| Formula | Symmetry | Functional | Result |
|---|---|---|---|
| AgIrSc2 | Fm-3m | r2SCAN meta-GGA | Sc 3d partial density of states at the Fermi level per eV per Sc atom 0.56; Ir 5d partial density of states at the Fermi level per eV per Ir atom 0.25; Ag 4d partial density of states at the Fermi level per eV per Ag atom 0.076 |
| MoTlNa2F6 | P2_1/c | r2SCAN+U | average volume per atom 16 Å^3/atom |
| HgScY | P2_1/m | r2SCAN meta-GGA | average volume per atom 25 Å^3/atom |
| Pu3RbF10 | C2/m | r2SCAN+U | opposite-spin valence band edge below the VBM 4.47 eV; spin splitting between the conduction band edges 1.24 eV |
| InZnY4 | P4/mmm | r2SCAN meta-GGA | distance between the nearest yttrium and zinc atoms 3.12 Å; distance between the nearest yttrium and indium atoms 3.26 Å |
| BiZr2Sc2Sb | I4mm | r2SCAN meta-GGA | Sc 3d partial density of states at the Fermi level per eV per Sc atom 1.47; Zr 4d partial density of states at the Fermi level per eV per Zr atom 1.21; Bi 6s partial density of states at the Fermi level per eV per Bi atom 0.010; Bi 6p partial density of states at the Fermi level per eV per Bi atom 0.091; Sb 5s partial density of states at the Fermi level per eV per Sb atom 0.011; Sb 5p partial density of states at the Fermi level per eV per Sb atom 0.098 |
| Y3Zn | Immm | r2SCAN meta-GGA | stiffness coefficient c11 89.7 GPa; stiffness coefficient c12 23.5 GPa; stiffness coefficient c13 35.8 GPa; stiffness coefficient c22 91.3 GPa; stiffness coefficient c23 18.1 GPa; stiffness coefficient c33 98.9 GPa |
| NaAgPuCl5 | C2/c | r2SCAN+U | net magnetic moment μ 0.6 μB per atom |
| Au4AgCu7 | C2/m | r2SCAN meta-GGA | reflectivity at 450 nm 55 %; reflectivity at 550 nm 65 %; reflectivity at 633 nm 71 %; reflectivity at 650 nm 73 % |
| AlK3Sb2 | Ibam | HSE06 hybrid DFT | calculated band gap 1.6 eV |
| HfPdAs | P-62m | r2SCAN meta-GGA | plasma frequency 2.72 eV; root-mean-square Fermi velocity 3.05 ×10⁵ m/s; resistivity–mean free path product (ρλ) 22.1 ×10⁻¹⁶ Ω m²; lowest free-carrier plasma energy 2.46 eV; max. plasma freq. 3.18 eV; ρλ product along the best axis 18.5 ×10⁻¹⁶ Ω m² |
| Pb2B2S5 | P4_12_12 | r2SCAN shifted to the HSE06 gap + SOC | RI (long-wavelength limit) 2.86; electronic contribution to the dielectric constant 8.19; index of refraction at 589 nm 3.30; Δn (long-wavelength limit) 0.092; birefringence at 589 nm 0.171; direct-transition absorption onset at α = 1 × 10⁴ cm⁻¹ 2.18 eV |
| AlGa2Ti2 | P4/m | r2SCAN meta-GGA | density of states at the Fermi energy 0.55 per eV per atom |
| ZrAgCsS3 | P2_1/m | r2SCAN+rVV10 | energy above hull (E_hull) 0.0 meV atom⁻¹; cohesion energy 4.61 eV per atom; D_calc 4.62 g/cm^3 |
| Fe2IrPd | P4/mmm | r2SCAN meta-GGA | real part of the dielectric constant at a wavelength of 633 nm 8.1; imaginary part of the dielectric constant at a wavelength of 633 nm 35 |
| ZnCrP2O7 | P21/c | r2SCAN+U shifted to the HSE06 gap | direct-transition absorption onset at α = 1 × 10⁴ cm⁻¹ 3.89 eV; calculated absorption onset relative to the band gap 0.05 eV; direct-transition absorption onset at α = 10 × 10⁴ cm⁻¹ 7.41 eV; α_dir(589 nm) 0.00 per μm; ideal solar cell efficiency η (thickness L = 0.5 μm, direct absorption) 0.1 % |
| SnTi4C3 | P6_3/mmc | r2SCAN meta-GGA | stiffness coefficient c11 394 GPa; stiffness coefficient c12 95.8 GPa; stiffness coefficient c13 89.3 GPa; stiffness coefficient c33 342 GPa; stiffness coefficient c44 127 GPa |
| Bi2Mg2KCs | P4mm | HSE06 hybrid DFT | calculated minimum direct band gap 1.03 eV; calculated band gap including spin-orbit coupling 0.31 eV; calculated smallest same-k valence-to-conduction gap with SOC 0.42 eV |
| C8H7BF4O2Si | P-1 | r2SCAN+rVV10 | calculated minimum direct band gap 3.76 eV |
| Al4Ag2Ba | Cmmm | r2SCAN meta-GGA | average volume per atom 21 Å^3/atom |
| LiGeTe2 | P-1 | r2SCAN+rVV10 | stiffness coefficient c24 0.0 GPa; stiffness coefficient c25 -2.8 GPa; stiffness coefficient c26 -0.4 GPa; stiffness coefficient c34 -10.3 GPa; stiffness coefficient c35 2.7 GPa; stiffness coefficient c36 -1.3 GPa |
| AlAu4Ti | Cmmm | r2SCAN meta-GGA | plasma frequency 3.50 eV; root-mean-square Fermi velocity 6.07 ×10⁵ m/s; resistivity–mean free path product (ρλ) 26.2 ×10⁻¹⁶ Ω m²; lowest free-carrier plasma energy 3.00 eV; max. plasma freq. 3.92 eV; ρλ product along the best axis 23.1 ×10⁻¹⁶ Ω m² |
| Tl3HSe2O8 | Cm | r2SCAN meta-GGA | energy above hull (E_hull) 5 meV atom⁻¹; cohesion energy 3.48 eV per atom; D_calc 6.35 g/cm^3; E_form (SOC) -0.841 eV per atom |
| HfLi2Fr2Te4 | C222 | r2SCAN+rVV10 | m*h,b 0.68 m0; c-axis hole effective mass 0.78 m0; mh* along a 1.1 m0 |